formula, space group, case, lab value, method, remark, result
HfZnCu2S4, "Pmn21, #31", -, -, r2SCAN meta-GGA, -, heat of formation -1.0 eV per atom
PtMo2Se2Te4, P-6m2, -1% biaxial strain in the (0001) plane, -, r2SCAN meta-GGA, -, DOS within ~0.2 eV of EF 0.358 states/eV per atom
RuGe2, "I4/mcm, #140", -, -, r²SCAN-L, -, heat of formation -0.1 eV per atom
CSe2, Pa-3, -, -, DFT-LDA, -, heat of formation 0.9 eV per atom
CuF2, "Cmce, #64", -, -, r²SCAN+D3(BJ), not the ground state, total magnetic moment per atom 0.3 Bohr magnetons per atom
ordered Ti2Sn0.5Si0.5C, "P-6m2, #187", -, -, vdW-DF-cx, -, DOS within ~0.2 eV of EF 0.407 states/eV per atom
In3Ga2As5, C2, +1.2% biaxial strain in the (100) plane, -, PET-OMat-S (machine-learned potential), -, elastic strain energy 2.156 meV atom⁻¹; ⟨σ∥⟩ (tension positive) 1.031 GPa
AgCo4Ir, "P3m1, #156", -, -, optB86b-vdW, -, V/N 13 Å3/atom
Fe2Pr2O3Se2, "I4/mmm, #139", -3% isotropic strain within the (001) plane, -, HSE06 hybrid DFT, -, total magnetic moment per atom 1.3 Bohr magnetons per atom
AgPt4Sr2Sb3, "P-4m2, #115", "-4.5% strain along [001], no Poisson relaxation", -, OFR2, doubtful, DOS within ~0.2 eV of EF 0.361 states/eV per atom
Hf2Ge, "I4/mcm, #140", +0.8% isotropic strain within the (110) plane, -, HSE06 hybrid DFT, -, V/N 20 Å3/atom
hcp Ar, -, 1 GPa, "Ar (solid, Fm-3m) at ambient pressure: electron mass 0.5 m_e (from Wannier series of Xe impurity, impurity exciton spectra)", HSE06+D3, -, electron effective mass 0.54 m_0